DFT results

## orthorhombic hafnium monosilicide in Cmcm
DFT-PBEsol results
density of states N(E) averaged over approximately EF ± 0.2 eV: 0.254 states/eV per atom
average Fermi velocity: 5.408 10⁵ m/s
isotropically averaged Drude plasma energy: 3.860 eV
product of resistivity and electron mean free path, averaged over directions: 22.41 10⁻¹⁶ Ω m²

## Ag2CrO2 in P-3m1
r2SCAN+rVV10 results
density of states N(E) averaged over approximately EF ± 0.2 eV: 0.354 states/eV per atom
spin polarization P close to the Fermi level: 84.98 %
maximum spin magnetic moment on a single atom: 2.432 μ_B